Simulation summary

Hg3CdTe4 [P-43m], (110) surface, ending in Hg2Te2 over HgCdTe2 and, on the other side, ending in HgCdTe2 over Hg2Te2 | r2SCAN+rVV10 | mean surface energy: 0.29 J/m² | mean tensile surface stress averaged over directions: 0.3 N/m
cubic WBe₂₂ intermetallic [Fd3̄m, #227], (100)-oriented surface, terminated by Be over 4 Be and, on the other side, terminated by 4 Be over 2 Be | r2SCAN meta-GGA | mean surface energy: 2.51 J/m² | mean tensile surface stress averaged over directions: 1.6 N/m
tetragonal calcium manganese iron phosphide CaMnFeP₂(101) slab [I4̄m2, #119], terminated by Mn over P and, on the other side, terminated by Ca over Fe | r2SCAN meta-GGA | mean surface energy: 1.20 J/m² | mean tensile surface stress averaged over directions: -0.5 N/m
MgCdSn2P4 [I-4], (001) surface, ending in half a plane of P over CdSn and, on the other side, ending in half a plane of P over MgSn | r2SCAN+rVV10 | mean surface energy: 0.92 J/m² | filled surface states above valence top: 0.47 eV | empty surface states below conduction bottom: 0.29 eV | mean tensile surface stress averaged over directions: 1.1 N/m
tetragonal bismuth indium tantalum oxide BiInTaO₆(001) slab [P4₂nm, #102], terminated by BiO₂ over TaO₂ and, on the other side, terminated by In over 2 O | r2SCAN meta-GGA | mean surface energy: 0.70 J/m² | mean tensile surface stress averaged over directions: 0.8 N/m
rhombohedral P₃STe₄Y₈(101̄1) slab [R3̄m, #166], terminated by half a plane of Y over 2 Y and P₂Te₂ and, on the other side, terminated by half a plane of Y over PTe₂S | r2SCAN+rVV10 | mean surface energy: 1.50 J/m² | mean tensile surface stress averaged over directions: 0.4 N/m
CuSi64 [R-3m], (11-20) surface, ending in CuSi16 over 16 Si and, on the other side, ending in 16 Si over 16 Si and 16 Si | r2SCAN meta-GGA | mean surface energy: 1.65 J/m² | mean tensile surface stress averaged over directions: 0.4 N/m
monoclinic bismuth indium sulfide Bi₄InS₇(100) slab [Cm, #8], terminated by half a plane of Bi over S and S and, on the other side, terminated by half a plane of Bi over S | r2SCAN+rVV10 | mean surface energy: 0.33 J/m² | mean tensile surface stress averaged over directions: 0.7 N/m
orthorhombic vanadium manganese nickel phosphide VMn₂NiP₂(001) slab [Pmc2₁, #26], terminated by half a plane of V over Mn | r2SCAN meta-GGA | mean surface energy: 1.82 J/m² | mean tensile surface stress averaged over directions: -0.3 N/m
CaYRh2Ga [Imm2], (101) surface, ending in Ga over Y and, on the other side, ending in Ca over 2 Rh | r2SCAN meta-GGA | mean surface energy: 1.33 J/m² | mean tensile surface stress averaged over directions: 2.2 N/m
tetragonal zirconium titanium arsenide ZrTiAs(101) slab [I4/mmm, #139], terminated by Zr over Ti and, on the other side, terminated by As over Ti | r2SCAN meta-GGA | mean surface energy: 2.06 J/m² | mean tensile surface stress averaged over directions: 2.8 N/m
tetragonal B₂Mo₅P(001) slab [I4/mcm, #140], terminated by P over 2 Mo and, on the other side, terminated by 2 Mo over MoB₂ | r2SCAN meta-GGA | mean surface energy: 2.42 J/m² | mean tensile surface stress averaged over directions: 0.8 N/m
orthorhombic titanium manganese silicide Ti₆Mn₅Si(010) slab [Pmmn, #59], terminated by Mn₅Si over 6 Ti and, on the other side, terminated by 6 Ti over Mn₅Si | r2SCAN meta-GGA | mean surface energy: 1.82 J/m² | mean tensile surface stress averaged over directions: 2.7 N/m
rhombohedral Y₂Rh₃Pt intermetallic [R3̄m, #166], (011̄2)-oriented surface, terminated by Y over RhPt and, on the other side, terminated by 2 Rh over Y | r2SCAN meta-GGA | mean surface energy: 1.94 J/m² | mean tensile surface stress averaged over directions: 2.1 N/m
orthorhombic nickel tin antimonide Ni₄Sn₃Sb(011) slab [Pmm2, #25], terminated by Sb over 2 Ni and, on the other side, terminated by Sn over 2 Ni, Sn and Sn | r2SCAN meta-GGA | mean surface energy: 1.40 J/m² | mean tensile surface stress averaged over directions: 1.4 N/m
tetragonal Bi₂Cu₂O₂STe(102) slab [P4mm, #99], terminated by O over Cu and Te and, on the other side, terminated by Cu over O and S | r2SCAN meta-GGA | mean surface energy: 0.43 J/m² | mean tensile surface stress averaged over directions: 0.2 N/m
Ti2AlN [R3m], (0001) surface, ending in Ti over N and, on the other side, ending in Al over Ti and N | r2SCAN meta-GGA | mean surface energy: 2.26 J/m² | mean tensile surface stress averaged over directions: 1.3 N/m
monoclinic Ag₂In₂S₃Te(201̄) slab [C2, #5], terminated by Ag over S and, on the other side, terminated by S over In | r2SCAN+rVV10 | mean surface energy: 0.48 J/m² | mean tensile surface stress averaged over directions: 0.0 N/m
hexagonal Zr₆CoGa₂ intermetallic [P6̄2m, #189], (0001)-oriented surface, terminated by Zr₃Co over Zr₃Ga₂ and, on the other side, terminated by Zr₃Ga₂ over Zr₃Co | r2SCAN meta-GGA | mean surface energy: 1.80 J/m² | mean tensile surface stress averaged over directions: 2.0 N/m
monoclinic Bi₄Sb₃Te(101̄) slab [Pm, #6], terminated by 2 Bi over SbTe and, on the other side, terminated by BiSb₂ over Bi | r2SCAN+rVV10 | mean surface energy: 0.43 J/m² | mean tensile surface stress averaged over directions: 0.1 N/m
orthorhombic Sc₅WRu₆ intermetallic [Cmmm, #65], (001)-oriented surface, terminated by 3 Ru over Sc₂W and, on the other side, terminated by 3 Sc over 3 Ru | r2SCAN meta-GGA | mean surface energy: 2.38 J/m² | mean tensile surface stress averaged over directions: 1.0 N/m
D022 TaAl3 [I4/mmm], (001) surface, ending in TaAl over 2 Al and, on the other side, ending in 2 Al over TaAl | r2SCAN meta-GGA | mean surface energy: 2.22 J/m² | mean tensile surface stress averaged over directions: 2.1 N/m
Ti2CoPd [P4/mmm], (001) surface, ending in Ti over Co and, on the other side, ending in Pd over Ti | r2SCAN meta-GGA | mean surface energy: 1.87 J/m² | mean tensile surface stress averaged over directions: 2.2 N/m
hexagonal thulium cobalt boride TmCo₄B(101̄0) slab [P6/mmm, #191], terminated by CoB over 4 Co and, on the other side, terminated by Tm₂Co₂ over CoB | r2SCAN meta-GGA | mean surface energy: 2.22 J/m² | mean tensile surface stress averaged over directions: 1.8 N/m